1. Hf3VN4 (space group R-3m), Zr substituting for Hf (site 1 of 2), 8.33% Zr: DFT-PBEsol (remark: doubtful: the cells may differ in a second way, such as a distortion that only some of them made, so their differences needn't come from the stated change) density of states within about 0.4 eV of the Fermi level 0.383 states/eV per atom
2. beryllium titanium boride BeTiB (space group P-6m2, #187), V_Be^0, simulation box of 24 atoms: DFT-PBE density of states within about 0.4 eV of the Fermi level 0.514 states/eV per atom
3. ordered GaTe0.5Se0.5, V_Ga^0 (next to 1 Ga and 3 Se) in a sheet, simulation box of 36 atoms: DFT-PBEsol computed widest gap near the Fermi level 0.646 eV, computed gap between filled and empty levels 0.000 eV
4. D023 Al3Hf (space group I4/mmm, #139), Sc_Hf, on 1 of 10 sublattice sites: DFT-PBEsol (remark: doubtful: it includes the strain energy of another functional's geometry) substitution energy -0.2 eV